Calculated properties

r2SCAN0, of the electrons alone, at long wavelengths gives CsI2LuO12Pr2 (space group R-3, rhombohedral) a birefringence of 0.148 and a refractive index of 1.677.
r2SCANh, of the electrons alone, at long wavelengths gives paraelectric lithium metatantalate a birefringence of 0.078 and a refractive index of 2.152. When LiTaO3 (R3c) is measured, the size of the birefringence is 0.006 (single crystal, at 589 nm). When LiTaO3 (trigonal, R3c) is measured, the refractive index is 2.176 (at 633 nm).
r2SCAN, of the electrons alone, at long wavelengths gives Ba2InS6Ta (space group P21/c, monoclinic) a birefringence of 0.046 and a refractive index of 2.976.
HSE06, on the structure from r2SCAN+U, of the electrons alone, at long wavelengths gives AlCrV2O8 (space group C2/m) a birefringence of 0.063 and a refractive index of 2.048.
r2SCANh, of the electrons alone, at long wavelengths predicts that SrCN2 (strontium carbodiimide) (space group Pnnm, orthorhombic) has a birefringence of 0.292 and a refractive index of 1.718.
r2SCAN, of the electrons alone, at long wavelengths predicts that BaGa2O4 (barium gallate) (space group P21, monoclinic) has a birefringence of 0.022 and a refractive index of 1.797.
r2SCAN, of the electrons alone, at long wavelengths predicts that BaCdTe2 (space group P3m1, trigonal) has a birefringence of 0.001 and a refractive index of 2.610.
r2SCAN, of the electrons alone, at long wavelengths gives NaBiS2 (sodium bismuth disulfide) (space group C2/c, monoclinic) a birefringence of 0.638 and a refractive index of 3.073.
r2SCANh, of the electrons alone, at long wavelengths predicts that Ca7(CN2)3F8 (space group P21/m) has a birefringence of 0.239 and a refractive index of 1.618.
PBE0, of the electrons alone, at long wavelengths gives LuBO3 (lutetium orthoborate) (space group Imma, orthorhombic) a birefringence of 0.150 and a refractive index of 1.836.
r2SCAN, of the electrons alone, at long wavelengths predicts that CoNaO6SmTa (space group Pmn21, orthorhombic) has a birefringence of 0.154 and a refractive index of 2.473.
r2SCAN+U, of the electrons alone, at long wavelengths predicts that GaVO4 (gallium orthovanadate) (space group Cmcm, orthorhombic) has a birefringence of 0.094 and a refractive index of 2.034.